Simulation summary

Formula	Space group	Case	Method	Remark	Result
amorphous SiO2 with one OH group to six Si (modelled as Si36O75H6)	-	reaction Si-O + H2S → Si-SH + H-O of one molecule with one Si-O bond, at one 1.61 Å bond picked as typical, with the attacked Si bonded to 4 O, and the leaving O to 2 Si at an angle of 156° to the bond, before the molecule comes	r²SCAN+rVV10	the glass is a bond-switching model	Bader charge of the attacked Si 3.27 e; Bader charge of the leaving O -1.63 e
orthorhombic LuAlSi	Cmcm	-	DFT-PBEsol	not checked against measurements	electron-phonon coupling constant λ 0.272; transport electron-phonon coupling constant λ_tr (along a) 0.282; transport electron-phonon coupling constant λ_tr (along b) 0.272; transport electron-phonon coupling constant λ_tr (along c) 0.259; logarithmic average phonon energy ω_log 20.4 meV
Co-doped wurtzite ZnO with Co on 8.33% of cation sites	-	stress-free, Zn₄₄Co₄O₄₈ SQS supercell, one configuration	DFT-HSE06	not checked against measurements	lattice constant a 3.251 Å; lattice constant c 5.220 Å
neutral complex [Cu(C₅H₁₀NO₂S)(H₂O)₂] in water	-	distorted tetrahedral, singlet, ligand bound by 1 amine N and 1 thioether S; ligand, in any protonation state: L-methioninate	ωB97M-V/SMD//B3LYP-D4 with no outer waters	-	Wiberg bond order from Cu to the ligand's amine N 0.14; Wiberg bond order from Cu to the ligand's thioether S 0.25; lowest Wiberg bond order from Cu to water 0.07; highest Wiberg bond order from Cu to water 0.11
a Si dangling bond (backed by two Si and one Ge) near the interface of HfO2/SiO2 on Si0.5Ge0.5(001) strained to Si	-	0.5 Å into the Si0.5Ge0.5 from interface 1, the upper (001) face of Si0.5Ge0.5 against SiO2, total charge +1, reaction: Si-H → bare Si + H in a nearby bond	DFT-r2SCAN	one path at one site in one model; the products have a lower arrangement; a carrier stays in the bands, so the reacting atoms have another charge; only H's modes are counted; the same calculation in HSE06 missed its lab check	zero-point correction to the forward barrier (with hydrogen) -0.062 eV; zero-point correction to the forward barrier (with deuterium) -0.044 eV; zero-point correction to the reverse barrier (with hydrogen) -0.072 eV; zero-point correction to the reverse barrier (with deuterium) -0.051 eV; zero-point correction to the reaction energy (with hydrogen) 0.010 eV; zero-point correction to the reaction energy (with deuterium) 0.007 eV
hydroxylated monoclinic ZrO₂(1̄11), with 4.5 bridging OH per nm²	-	reaction O-H* + Zr(OMe)4 → O-Zr(OMe)3* + MeOH (first ligand exchange), 1.33 nm² surface cell	RPBE//r²SCAN+rVV10	not checked against measurements	reaction energy (from the separated reactants to the separated products) -1.09 eV; reaction energy (from the separated reactants to the adsorbed products, before desorption) -1.01 eV; desorption energy of the gaseous product -0.08 eV
clean (001) face of HfO₂ in the monoclinic phase	-	Cl atom (in AlCl2; bonded to Al) of reacted AlCl3 (split into AlCl2 (on Hf and O) and Cl (on Hf)), at a coverage of 0.95/nm²	r²SCAN ΔSCF on r²SCAN+rVV10 geometries	not checked against measurements; the surface is metastable, as it has a lower form; other products may be lower	core-level Cl 2p3/2 binding-energy shift (relative to Cl bonded to Al in gaseous AlCl3) -2.43 eV; initial-state part of the Cl 2p3/2 shift (relative to Cl bonded to Al in gaseous AlCl3) -1.46 eV; final-state (screening) part of the Cl 2p3/2 shift (relative to Cl bonded to Al in gaseous AlCl3) -0.97 eV
AlF dissociation step on Al-terminated NiAl(100) (AlF(a) → Al(a) + F(a))	-	-	optB88-vdW//rev-vdW-DF2	this method puts whole depositions too far uphill	reaction energy (each species adsorbed separately) -0.29 eV
the gas-phase dissociation HfCp(NMe2)2⁺ → HfCp(NMe2) + NMe2⁺ (rearranged)	-	-	ωB97M-V//ωB97X-D3(BJ)	not checked against measurements; spin-contaminated	dissociation energy at 0 K 4.41 eV
Ba-substituted rocksalt CaO (8 Ba_Ca per 16-f.u. cell)	-	one quasirandom arrangement, vanishing stress tensor, sp. gr. P1, pseudocubic directions labeled so that a ≤ b ≤ c	PBEsol on r²SCAN+rVV10 geometries	this method missed its lab check	optical permittivity along a 4.22; optical permittivity along b 4.24; optical permittivity along c 4.21
aqueous Si(OSiH₃)₃-OSiH₃ + H₃PO₄ + H₃O⁺ reaction (Si–O cleavage, SiO₂ cluster model)	-	3 extra explicit H2O, [preassociated etchant] = 1 M, associative mechanism	r²SCAN-D4/SMD//B3LYP-D4	this method missed its lab check	Gibbs energy of the reactant complex relative to the separated reactants (25 °C) 39.7 kJ/mol; Gibbs energy of the first transition state relative to the separated reactants (Si-O forms and 2 H transfers, 25 °C) 76.4 kJ/mol; Gibbs energy of the intermediate relative to the separated reactants (adduct, 25 °C) 71.4 kJ/mol; Gibbs energy of the second transition state relative to the separated reactants (Si-O breaks, 25 °C) 87.8 kJ/mol; Gibbs energy of the product complex relative to the separated reactants (25 °C) 37.1 kJ/mol
monoclinic HfO₂, space group P21/c, with Y on 9.38% and V on 9.38% of cation sites	-	stress-free, Hf₂₆Y₃V₃O₆₄ SQS supercell, one configuration	r²SCAN+rVV10	not checked against measurements	energy relative to the polar Pca21 phase -14.6 meV per formula unit
Si₀.₅Ge₀.₅(100)-(2×1):H with one H per dimer atom	-	C atom (in C2H6Ga; bonded to 3 H and Ga; one of 2 alike) of the adsorbed product of the step Si-H* + GaMe3 → Si-GaMe2* + CH4, at a coverage of 0.82/nm²	r²SCAN+rVV10	one random arrangement of the alloy; the product may have lower forms	bond length C-H 1.09 Å; bond length C-Ga 1.96 Å; height above the adsorbate-free surface's top heavy atom 3.4 Å
gaseous SiMeEt	-	name: ethyl(methyl)silicon	binary-encounter-Bethe (BEB) theory on G0W0 levels//ωB97X-D3(BJ)	not checked against measurements	total electron-impact ionization cross section at 70 eV 13.4 Å²; total electron-impact ionization cross section at 100 eV 12.7 Å²; total electron-impact ionization cross section at 200 eV 9.65 Å²; total electron-impact ionization cross section at 500 eV 5.47 Å²; total electron-impact ionization cross section at 1000 eV 3.27 Å²
Hf adatom on Au(111)	-	-	transition-state theory on PBEsol with r²SCAN+rVV10's prefactor	the same calculation in r2SCAN+rVV10 missed its lab check on barriers; the adatom is metastable, as it's lower once it enters or rearranges the surface	rate per path of hopping in the easiest direction (25 °C) 5.7e+10 s⁻¹; rate per path of hopping in the easiest direction (100 °C) 1.2e+11 s⁻¹
clean Ta(110)	-	surface Ta atom (bonded to 10 Ta, and to Cl of the adsorbate; level with the adsorbate-free surface's top heavy atom; one of 3 alike) beside intact adsorbed SiMe3Cl, at a coverage of 0.81/nm²	r²SCAN+rVV10	at best metastable, as a reacted form is lower	shortest bond length Ta-Ta 2.77 Å; longest bond length Ta-Ta 3.49 Å; bond length Ta-Cl (to the adsorbate) 2.66 Å
H interstitial in amorphous In-Sn-O (In:Sn = 5:1)	-	number of atoms: 155, sample index: 5	HSE06 (relaxed in HSE06)	a learned potential made the glass; the activation energy is too high, to judge by measurements on In-Ga-Zn oxides	long-range migration barrier from the deepest site (charge +1) 1.40 eV
InP (F-43m) with 6.25% of the In atoms replaced by B (1.2×10²¹ cm⁻³)	-	regular array of uncharged dopant atoms, r2SCAN+rVV10-optimized cell of the undoped host, spin-orbit effects omitted	DFT-r2SCAN	not checked against measurements	number of free carriers per dopant in the host's bands 0.00
ScF3(100) at its sixfold site	-	ligand transfer F* + BCl3 → Cl* + BFCl2, which hands Cl to a top Sc atom (originally bonded to 6 F), 1.62 nm² cell	transition-state theory on HSE06-D3(BJ)//r²SCAN+rVV10	r2SCAN+rVV10 missed its lab check on barriers; the products lie above the transition state	log10 of the rate constant of crossing the barrier in s⁻¹ (from the adsorbed state, 150 °C) 9.0; log10 of the rate constant of crossing the barrier in s⁻¹ (from the adsorbed state, 250 °C) 9.8; log10 of the rate constant of crossing the barrier in s⁻¹ (from the adsorbed state, 350 °C) 10.3
wurtzite AlN	P63mc	Mg on Al's site next to interstitial H, charge +1, spin 1/2, about Cs symmetry, nucleus: H with 1 N at 1.03 Å, part of the defect, 4.31 Å from the atom with the most spin	DFT-HSE06	-	isotropic ¹H hyperfine coupling a -0.38 MHz; axial ¹H hyperfine coupling b (A∥ = a + 2b) 0.82 MHz; net spin on the atom (in its Voronoi cell) 0.000 electrons
amorphous In-Zn-O with In:Zn = 5:1	-	In atom (bonded to 5 O; to 6 O without the defect; 2.50 Å from the defect) at an O vacancy holding two H (charge +2; as one H on metal and a hydroxyl; the missing O was bonded to 2 In and 1 Zn; nearest metals Zn at 1.9 Å, In at 2.3 Å, In at 2.5 Å, Zn at 2.7 Å and In at 3.4 Å)	DFT-r2SCAN	such values missed their lab check, which had only other elements; a learned potential made the glass	quadrupole coupling C_Q of ¹¹⁵In -237 MHz; field-gradient asymmetry η 0.80
strontium-doped ZrO₂ in the polar Pca2_1 phase, Sr on 6.25% of cation sites with compensating V_O on 3.12% of O sites	-	-2% biaxially strained (001) film, disorder represented by a single Zr₃₀Sr₂O₆₂ SQS, concerted polarization flip via Pbcm as the oxygens pass between cations from one side of their plane to the other	DFT-r2SCAN	the same calculation in r2SCAN+rVV10 missed its lab check; real films switch at far lower fields	intrinsic coercive field from the path's steepest slope (forward) 17.2 MV/cm; intrinsic coercive field from the path's steepest slope (backward) 17.1 MV/cm
V_O with 2 added H near the a-ZrO₂/a-Al₂O₃ interface	-	0.1 Å from interface 1 on the amorphous Al₂O₃ side	DFT-HSE06	one site in one model; the passivant doesn't stay bonded at the defect; this method missed its lab check	isotropic Al-27 hyperfine coupling of the atom with the most spin (charge state +3) 344.6 MHz
splitting of the cyclic adsorbate CH₂CH₂CHCHCH into adsorbed CpH and one hydrogen adatom on the aluminum-terminated (101̄1) facet of Ni₂Al₃	-	-	r²SCAN+rVV10//rev-vdW-DF2	the same calculation in rev-vdW-DF2 missed its lab check	activation barrier from the adsorbed reactant 1.15 eV
trigonal W₂C	P3̄1m	vacancy-mediated migration of chromium, substituting for W, as a complex with a vacant W site	optB86b-vdW on r²SCAN geometries	not checked against measurements	solute-vacancy binding energy (positive if they attract) 0.14 eV
HfF₄ surface with (1̄11) orientation	-	reaction HfCl2* + 2 F* → Hf vacancy + HfF2Cl2(g) at a top Hf atom (originally bonded to 6 F), surface unit cell of 1.78 nm²	r²SCAN+rVV10	not checked against measurements	desorption energy of the etch product 2.89 eV
amorphous In₂O₃	-	In atom (bonded to 5 O at 2.08 to 2.36 Å), melt-quench model no. 7, without defects	DFT-r2SCAN	such values missed their lab check, which had only other elements; a learned potential made the glass	quadrupole coupling C_Q of ¹¹⁵In 235 MHz; field-gradient asymmetry η 0.77
Ge-I	-	complex formed by lithium in an interstitial position and a gallium substitutional, at the measured lattice, charge 0, atom: Li with 1 Ga at 2.49 Å and 9 Ge at 2.56 to 2.89 Å, part of the defect	DFT-r2SCAN	-	Bader charge of Li (ground state) 0.84 e
InP	F-43m	ordered alloy with Be on 1 of 8 In sites, neutral In7BeP8 cell of symmetry F-43m, in shear on (111) along [11-2], other stresses relaxed	DFT-PBEsol	-	true shear stress (at 42% shear strain) 3.92 GPa
SiH2Cl2 adsorbed on Si-terminated C54-TiSi2(111) precovered with 1.7 C6H6 per nm²	-	1.82 nm² cell	optB88-vdW//rev-vdW-DF2	the same calculation in rev-vdW-DF2 missed its lab check on clean surfaces; it may split as it lands	adsorption energy (negative if bound) -0.70 eV
Al₂O₃ (amorphous, bare surface)	-	C atom (in C2H3O2; bonded to 3 H and C) of reacted acetic acid (split into C2H3O2 (on Al) and H (on O)), at a coverage of 0.90/nm²	HSE06 ΔSCF on r²SCAN+rVV10 geometries	one small patch, and a learned potential made the glass; other products may be lower	core-level C 1s binding energy (from the vacuum level of the adsorbate-free surface, calibrated to one measured line) 291.09 eV
aqueous-phase silicon–nitrogen bond hydrolysis assisted by H₃PO₄ in silicon nitride modeled as the SiF₃-NHSi(OH)₃ cluster	-	3 additional explicit water molecules, 1 M etchant, associative mechanism, second alternative to the lowest pathway found	PBE0-D3(BJ)/SMD//B3LYP-D4	this method missed its lab check; ωB97M-V's Si-N barriers are far below those from measured etch rates	Gibbs energy barrier at 25 °C (largest rise from the reactants or any minimum reached first) 59.6 kJ/mol